First-principles data

Q: What does HSE06 give for a Fe substitutional on Ti (Fe_Ti) in anatase titanium(IV) oxide (space group I41/amd) (charge-state-specific ground-state geometry) (remark: the supercell may bias an open shell's anisotropy; not checked against measurements)?
A: The minimum principal component of the elastic dipole tensor for q = 0 (positive = expansive) is -3.0 eV, the middle principal value of the elastic dipole tensor Pij at q = 0 (positive = expands the crystal) is 1.0 eV and the largest eigenvalue of the defect force-dipole tensor at charge 0 (positive when the defect expands the lattice) is 1.0 eV.